Calculated properties

| Formula | Space group | Case | Theory | r_min(Rh–Te), charge state q = -1 [Å] | off-center distance of the Rh dopant, charge state -1 [Å] |
|---|---|---|---|---|---|
| Mg3CdTe4 | P-43m | Rh on Cd's site, an ordered alloy | HSE06 hybrid DFT | 2.69 | 0.26 |